Simulation summary

[r²SCAN] an interstitial O2 molecule in amorphous In-Zn oxide (In:Zn = 1:5), charge 0, as a triplet O2 molecule, with O bonded to Zn at 2.33 Å, Zn at 2.38 Å, Zn at 2.41 Å, and O bonded to Zn at 2.23 Å, Zn at 2.45 Å (remark: a learned potential made the glass): bond length d(O-O) = 1.242 Å, maximum harmonic wavenumber ν̃_max of the defect atoms, host held fixed = 1303 cm^-1, mean Bader charge on those oxygen atoms = -0.20 e
[r²SCAN] interstitial oxygen in amorphous indium gallium oxide (In:Ga = 2:1), charge 0, as a peroxide ion, with O bonded to Ga at 1.92 Å, In at 2.18 Å, and O bonded to In at 2.15 Å, In at 2.26 Å (remark: a learned potential made the glass): bond length d(O-O) = 1.474 Å, maximum harmonic wavenumber ν̃_max of the defect atoms, host held fixed = 894 cm^-1, mean Bader charge on those oxygen atoms = -0.71 e
[r²SCAN] self-trapped holes (a peroxide at charge +2) in amorphous Ga-Zn oxide (Ga:Zn = 1:1), charge +2, as a peroxide ion, with O bonded to Ga at 1.86 Å, Zn at 1.95 Å, and O bonded to Zn at 2.00 Å, Zn at 2.02 Å (remark: a learned potential made the glass): bond length d(O-O) = 1.495 Å, maximum harmonic wavenumber ν̃_max of the defect atoms, host held fixed = 848 cm^-1, mean Bader charge on those oxygen atoms = -0.70 e